Computed values

Compound	System	Functional	Remark	Result
(-111) surface of monoclinic HfO2, hydroxylated with 2.3 terminal and 2.3 bridging OH per nm²	reaction O-H* + GeCl4 → O-GeCl3* + HCl (first ligand exchange), slab area 1.31 nm² per cell	r2SCAN+rVV10	other bonds change too; the saddle may be that of another motion	zero-point correction to the activation barrier (from an intermediate) -0.11 eV; ΔZPE (separated reactants → transition state) -0.07 eV
Ta(110) clean surface	reaction C5H5* → C5H4* + H* (ligand's decomposition on a metal; following CpH → C5H5* + H), periodic surface cell, 1.23 nm²	r2SCAN+rVV10	-	ZPE correction to the barrier -0.16 eV; zero-point energy correction to the reaction energy -0.10 eV
bare p(2×2)-reconstructed Si0.5Ge0.5(100) with buckled dimers	etch step (*Ge)(*GeCl)(*Si)SiCl → the surface without it + SiCl2(g) (SiCl2 leaving, with its neighbour's Cl; once the site has reacted with 1 Cl2), supercell cross-section 1.22 nm²	r2SCAN+rVV10	one random arrangement of the alloy; the saddle covers only part of the step	ΔZPE for the barrier (transition state minus initial state) -0.02 eV
fluorinated w-ZnO(10-10) (11.9 F/nm²)	ligand transfer F* + CF3COOH → CF3COO* + HF, which hands CF3COO to a top Zn atom (originally bonded to 4 F and 1 O), 1.34 nm^2 surface supercell	r2SCAN+rVV10	the saddle may be that of another motion; the surface is metastable, as it has a lower form	zero-point correction to the activation barrier from the adsorbed state -0.07 eV; ΔZPE of the transition state relative to the separated reactants -0.02 eV
InF3(01-12)	ligand transfer F* + Ga(NMe2)3 → NMe2* + GaF(NMe2)2, which hands NMe2 to a top In atom (originally bonded to 6 F), 1.17 nm² cell	r2SCAN+rVV10	the saddle may be that of another motion	zero-point correction to the activation barrier from the adsorbed state -0.02 eV; ΔZPE of the transition state relative to the separated reactants -0.03 eV
Si(100)-(2×1), with one H on each dimer atom	reaction Si-H* + Cu(hfac)(vtms) → Si-Cu(vtms)* + Hhfac (ligand exchange on a hydrogen-ended surface; vtms = vinyltrimethylsilane), 1.18 nm² cell	r2SCAN+rVV10	crowded by its periodic images	zero-point energy correction to the activation barrier from the adsorbed state -0.09 eV; ΔZPE (separated reactants → transition state) -0.10 eV
(101)-oriented alpha-cristobalite SiO2 with a silanol number of 4.9 OH/nm2 (all single silanols)	reaction O-Zr(NEtMe)3* → O-Zr(NEtMe)(NMeCHMe)* + HNEtMe (hydrogen transfer between ligands; following O-H* + Zr(NEtMe)4 → O-Zr(NEtMe)3* + HNEtMe; the grafted Zr is bonded to one O and one OH of the surface), slab area 1.63 nm² per cell	r2SCAN+rVV10	-	zero-point energy correction to the activation energy -0.13 eV
otherwise clean GaAs(110) surface	reaction PHC(CH3)3* → PH* + H* + CH2C(CH3)2(g) (β-hydride elimination; the group's β H atom goes to a surface As atom that is three or more bonds from its site) at two bonded surface atoms (Ga-PHC(CH3)3 and As-H), periodic surface cell, 1.35 nm²	r2SCAN+rVV10	-	ZPE correction to the barrier -0.15 eV; zero-point energy correction to the reaction energy to the separated products -0.20 eV